First-principles data

CCSD(T)//PBE0-D3(BJ) gives the gas-phase reaction SiEt4 → SiEt3 + Et a bond strength as the dissociation enthalpy at T = 298 K of 368.1 kJ/mol.